{"compound": "PdNiO3", "space_group": "P21/c", "method": "r2SCAN+U", "largest atomic moment [μB]": 1.63, "magnetisation [T]": 0.00, "lead of parallel spins over the best other order [meV per magnetic atom]": -4.2}
{"compound": "Al11Mn13Cu4Te32", "space_group": "P-4", "method": "r2SCAN meta-GGA", "volume [Å³/atom]": 31}
{"compound": "ScBiTe3", "space_group": "R3m", "method": "r2SCAN+rVV10", "formation energy [eV/atom]": -0.8}
{"compound": "TiNiPt2", "space_group": "P4/mmm", "system": "(212) surface, no spin", "method": "r2SCAN meta-GGA", "work function [eV]": 4.6}
{"compound": "ordered Ba0.5Sr0.5O", "space_group": "Fd-3m", "system": "gap: G0W0", "method": "G0W0 from r2SCAN", "calculated least direct gap by G0W0, before the exciton [eV]": 4.47}
{"compound": "MgS2", "space_group": "Pa-3", "method": "r2SCAN meta-GGA", "density [g/cm³]": 2.58, "energy above competing phases [meV/atom]": 5, "cohesive energy [eV/atom]": 3.65}
{"compound": "Gd2SbO2", "space_group": "Cmce", "method": "r2SCAN meta-GGA", "formation energy [eV/atom]": -2.9}
{"compound": "Sr7LaSi16", "space_group": "P6/mmm", "method": "r2SCAN+rVV10", "least plasma energy over polarisations [eV]": 2.42, "ratio of the second-greatest to the greatest of the three principal plasma energies": 1, "share of sunlight that a flat surface absorbs [%]": 36, "transmittance of daylight through a film 10 nm thick [%]": 63, "plasmonic quality −ε1/ε2 at 633 nm": 1.87, "reflectance at 633 nm [%]": 67}
{"compound": "Bi3YSr3", "space_group": "P213", "method": "HSE06 hybrid DFT", "calculated least direct gap [eV]": 1.15}
{"compound": "IrW3C2", "space_group": "P-6m2", "method": "r2SCAN meta-GGA", "net magnetic moment [μB/atom]": 0.0}
{"compound": "Zn9Co4", "space_group": "I-43m", "method": "PBEsol, at 300 K with vibrations", "volume at 300 K with vibrations by PBEsol [Å³ per atom]": 12.93}
{"compound": "W2Si3As3SeS3", "space_group": "P-6", "method": "r2SCAN+D4", "density [g/cm³]": 5.45, "energy above competing phases [meV/atom]": 32}